DFT results

PbInRh₃S₂ in R3̄m (relaxed using the r2SCAN functional) was studied in PBEsol + Boltzmann transport with a constant mean free path (remark: the same calculation in r2SCAN missed its lab check; so anisotropic that a polycrystal's value can lie far from the mean), where its apparent carrier concentration from the magnitude of the mean Hall coefficient at 295 K equals 0.707 ×10²² cm⁻³ and its μH(295 K) per nm of mean free path equals 1.97 cm² V⁻¹ s⁻¹.

Within r²SCAN + Boltzmann transport with a constant mean free path, Ga₂NiCa in Cmcm (r²SCAN geometry, a < c < b setting) (remark: this method missed its lab check; the bands' parts of the mean Hall coefficient nearly cancel, so unequal scattering could change even its sign) is found to have an apparent carrier concentration from the magnitude of the mean Hall coefficient at 295 K of 12.9 ×10²² cm⁻³ and a μH(295 K) per nm of mean free path of 0.378 cm² V⁻¹ s⁻¹.

fluorite-type LuH2 in Fm-3m (r2SCAN structure) was studied in r²SCAN + SOC + Boltzmann transport with a constant mean free path (remark: the same calculation in r2SCAN missed its lab check), where its apparent carrier concentration from the magnitude of the mean Hall coefficient at 295 K equals 45.0 ×10²² cm⁻³ and its μH(295 K) per nm of mean free path equals 0.0996 cm² V⁻¹ s⁻¹.

L12 SnPd₃ in Pm3̄m (relaxed using the r2SCAN functional) was studied in LAK + Boltzmann transport with a constant mean free path (remark: the same calculation in r2SCAN missed its lab check), where its apparent carrier concentration from the magnitude of the mean Hall coefficient at 295 K equals 0.202 ×10²² cm⁻³ and its μH(295 K) per nm of mean free path equals 8.54 cm² V⁻¹ s⁻¹.

Within PBEsol + Boltzmann transport with a constant mean free path, InAu₅K₃ in Imma (r²SCAN geometry, a < c < b setting) (remark: the same calculation in r2SCAN missed its lab check) is found to have an apparent carrier concentration from the magnitude of the mean Hall coefficient at 295 K of 0.495 ×10²² cm⁻³ and a μH(295 K) per nm of mean free path of 3.38 cm² V⁻¹ s⁻¹.

Sc₂BC₂ in I4/mmm (relaxed using the r2SCAN functional) was studied in LAK + Boltzmann transport with a constant mean free path (remark: the same calculation in r2SCAN missed its lab check), where its apparent carrier concentration from the magnitude of the mean Hall coefficient at 295 K equals 25.9 ×10²² cm⁻³ and its μH(295 K) per nm of mean free path equals 0.152 cm² V⁻¹ s⁻¹.

CaPdSn in Pnma (r2SCAN structure, axes b < a < c) was studied in r²SCAN + SOC + Boltzmann transport with a constant mean free path (remark: the same calculation in r2SCAN missed its lab check), where its apparent carrier concentration from the magnitude of the mean Hall coefficient at 295 K equals 2.47 ×10²² cm⁻³ and its μH(295 K) per nm of mean free path equals 1.22 cm² V⁻¹ s⁻¹.

Within LAK + Boltzmann transport with a constant mean free path, Pb₃AlZr₅ in P6₃/mcm (relaxed using the r2SCAN functional) (remark: the same calculation in r2SCAN missed its lab check; the mean Hall coefficient's sign depends on the scattering that is assumed; so anisotropic that a polycrystal's value can lie far from the mean) is found to have an apparent carrier concentration from the magnitude of the mean Hall coefficient at 295 K of 5.47 ×10²² cm⁻³ and a μH(295 K) per nm of mean free path of 0.494 cm² V⁻¹ s⁻¹.

SnRhZr in P6̄2m (relaxed using the r2SCAN functional) was studied in PBEsol + Boltzmann transport with a constant mean free path (remark: the same calculation in r2SCAN missed its lab check; so anisotropic that a polycrystal's value can lie far from the mean), where its apparent carrier concentration from the magnitude of the mean Hall coefficient at 295 K equals 0.332 ×10²² cm⁻³ and its μH(295 K) per nm of mean free path equals 5.36 cm² V⁻¹ s⁻¹.

Within LAK + Boltzmann transport with a constant mean free path, Ir₂Si in Pnma (r2SCAN-optimized geometry with lattice parameters b < a < c) (remark: the same calculation in r2SCAN missed its lab check) is found to have an apparent carrier concentration from the magnitude of the mean Hall coefficient at 295 K of 25.7 ×10²² cm⁻³ and a μH(295 K) per nm of mean free path of 0.134 cm² V⁻¹ s⁻¹.

Within HSE06 + Boltzmann transport with a constant mean free path, GaCa in Cmcm (r²SCAN geometry, a < c < b setting) (remark: the same calculation in r2SCAN missed its lab check; the lattice has imaginary phonons at 295 K in one or more functionals; so anisotropic that a polycrystal's value can lie far from the mean) is found to have an apparent carrier concentration from the magnitude of the mean Hall coefficient at 295 K of 1.30 ×10²² cm⁻³ and a μH(295 K) per nm of mean free path of 2.63 cm² V⁻¹ s⁻¹.

orthorhombic NiTiSi in Pnma (r2SCAN-optimized geometry with lattice parameters b < a < c) was studied in PBEsol + Boltzmann transport with a constant mean free path (remark: the same calculation in r2SCAN missed its lab check), where its apparent carrier concentration from the magnitude of the mean Hall coefficient at 295 K equals 0.371 ×10²² cm⁻³ and its μH(295 K) per nm of mean free path equals 1.63 cm² V⁻¹ s⁻¹.

Ta₃SnS₆ in P6₃/mcm (relaxed using the r2SCAN functional) was studied in r²SCAN + Boltzmann transport with a constant mean free path (remark: this method missed its lab check; so anisotropic that a polycrystal's value can lie far from the mean), where its apparent carrier concentration from the magnitude of the mean Hall coefficient at 295 K equals 0.520 ×10²² cm⁻³ and its μH(295 K) per nm of mean free path equals 3.18 cm² V⁻¹ s⁻¹.

YGaI in P-3m1 (r2SCAN structure) was studied in r²SCAN + Boltzmann transport with a constant mean free path (remark: this method missed its lab check; without dispersion, so weakly bound layers or chains may lie too far apart; the bands' parts of the mean Hall coefficient nearly cancel, so unequal scattering could change even its sign; so anisotropic that a polycrystal's value can lie far from the mean), where its apparent carrier concentration from the magnitude of the mean Hall coefficient at 295 K equals 0.451 ×10²² cm⁻³ and its μH(295 K) per nm of mean free path equals 1.27 cm² V⁻¹ s⁻¹.

Pd₂B in Pnnm (r2SCAN-relaxed structure, c < a < b) was studied in PBEsol + Boltzmann transport with a constant mean free path (remark: the same calculation in r2SCAN missed its lab check; so anisotropic that a polycrystal's value can lie far from the mean), where its apparent carrier concentration from the magnitude of the mean Hall coefficient at 295 K equals 8.39 ×10²² cm⁻³ and its μH(295 K) per nm of mean free path equals 0.628 cm² V⁻¹ s⁻¹.

Within HSE06 + Boltzmann transport with a constant mean free path, Cu₂TiP in I4₁/amd (relaxed using the r2SCAN functional) (remark: the same calculation in r2SCAN missed its lab check; the mean Hall coefficient's sign depends on the scattering that is assumed) is found to have an apparent carrier concentration from the magnitude of the mean Hall coefficient at 295 K of 5.01 ×10²² cm⁻³ and a μH(295 K) per nm of mean free path of 0.705 cm² V⁻¹ s⁻¹.

Ir₂LaSi₂ in P4/nmm (relaxed using the r2SCAN functional) was studied in r²SCAN + Boltzmann transport with a constant mean free path (remark: this method missed its lab check; so anisotropic that a polycrystal's value can lie far from the mean), where its apparent carrier concentration from the magnitude of the mean Hall coefficient at 295 K equals 2.45 ×10²² cm⁻³ and its μH(295 K) per nm of mean free path equals 1.70 cm² V⁻¹ s⁻¹.

Within PBEsol + Boltzmann transport with a constant mean free path, Ga₂Mg in P6₃/mmc (relaxed using the r2SCAN functional) (remark: the same calculation in r2SCAN missed its lab check) is found to have an apparent carrier concentration from the magnitude of the mean Hall coefficient at 295 K of 1.87 ×10²² cm⁻³ and a μH(295 K) per nm of mean free path of 2.35 cm² V⁻¹ s⁻¹.

Ni₂LaSi₂ in I4/mmm (relaxed using the r2SCAN functional) was studied in r²SCAN + SOC + Boltzmann transport with a constant mean free path (remark: the same calculation in r2SCAN missed its lab check), where its apparent carrier concentration from the magnitude of the mean Hall coefficient at 295 K equals 10.2 ×10²² cm⁻³ and its μH(295 K) per nm of mean free path equals 0.531 cm² V⁻¹ s⁻¹.

La₄B₄Cl₅ in C2/m (structure optimized with r2SCAN, axes chosen so that a > c > b) was studied in HSE06 + Boltzmann transport with a constant mean free path (remark: the same calculation in r2SCAN missed its lab check; may not be converged; so anisotropic that a polycrystal's value can lie far from the mean; numerically unsure, as it hardly conducts in one direction), where its apparent carrier concentration from the magnitude of the mean Hall coefficient at 295 K equals 0.0435 ×10²² cm⁻³.

TlTi₂C MAX phase (relaxed using the r2SCAN functional) was studied in PBEsol + Boltzmann transport with a constant mean free path (remark: the same calculation in r2SCAN missed its lab check; so anisotropic that a polycrystal's value can lie far from the mean), where its apparent carrier concentration from the magnitude of the mean Hall coefficient at 295 K equals 1.76 ×10²² cm⁻³ and its μH(295 K) per nm of mean free path equals 1.73 cm² V⁻¹ s⁻¹.

AlPd₅I₂ in I4/mmm (relaxed using the r2SCAN functional) was studied in r²SCAN + SOC + Boltzmann transport with a constant mean free path (remark: the same calculation in r2SCAN missed its lab check; without dispersion, so weakly bound layers or chains may lie too far apart; so anisotropic that a polycrystal's value can lie far from the mean), where its apparent carrier concentration from the magnitude of the mean Hall coefficient at 295 K equals 2.33 ×10²² cm⁻³ and its μH(295 K) per nm of mean free path equals 0.616 cm² V⁻¹ s⁻¹.

CoNb₄Si in P4/mcc (relaxed using the r2SCAN functional) was studied in r²SCAN + SOC + Boltzmann transport with a constant mean free path (remark: the same calculation in r2SCAN missed its lab check), where its apparent carrier concentration from the magnitude of the mean Hall coefficient at 295 K equals 3.02 ×10²² cm⁻³ and its μH(295 K) per nm of mean free path equals 1.24 cm² V⁻¹ s⁻¹.

Within r²SCAN + Boltzmann transport with a constant mean free path, Y3NiAl3Ge2 in P-62m (r2SCAN structure) (remark: this method missed its lab check; the bands' parts of the mean Hall coefficient nearly cancel, so unequal scattering could change even its sign) is found to have an apparent carrier concentration from the magnitude of the mean Hall coefficient at 295 K of 8.98 ×10²² cm⁻³ and a μH(295 K) per nm of mean free path of 0.318 cm² V⁻¹ s⁻¹.